formula; space group; case; lab value; method; remark; effective mass of electrons [m_0]
NaCl-type BrNa; -; -0.5% biaxial strain parallel to (110); -; WC; -; 0.31
ClLaO; P4/nmm, #129; at p = 1.5 GPa; -; PBEsol+D3; -; 0.65
anatase O₂Ti; I4₁/amd, #141; -1% biaxial strain parallel to (001); unstrained O2Ti (anatase, I41/amd): electron mass 1 m_e (smallest effective mass, slightly oxygen-deficient); GFN1-xTB (tight binding); doubtful; 1.01
Si₃Sn; P4̄m2, #115; +1.5% (001) biaxial strain, out-of-plane dimension fixed; -; DFT (PBEsol); doubtful: the gap is so narrow that the bands may be inverted; 0.25
3C-SiC; F-43m; +1% uniaxial strain along [110]; unstrained SiC (cubic, F-43m): electron mass 0.345 m_e (average mass at X valley); GFN1-xTB (tight binding); doubtful: the result may have an error that comes from the set-up or the analysis; 0.43
C₂GeSi; R3m, #160; -; -; DFT (PBEsol); doubtful: the gap is so narrow that the bands may be inverted; 0.29
rock-salt BaTe; -; uniaxial ε_[110] = +1.5%, ε⊥ = 0; -; DFT-LDA; doubtful; 0.29
InN₃Sc₂; I4/mmm, #139; -; -; r²SCAN+rVV10; -; 0.33
zinc-blende CdS; F-43m; -; CdS (hexagonal, P63mc): electron mass 0.21 m_e; DFT (PBE); -; 0.12
CCaN₂; R3̄m, #166; -0.8% biaxial strain parallel to (0001); -; r2SCAN meta-GGA; -; 0.59
AlBN₂; P4̄m2, #115; -; -; MS2; -; 0.41
rutile MgF2; P42/mnm; at 4 GPa; -; PBE+D3(BJ); -; 0.53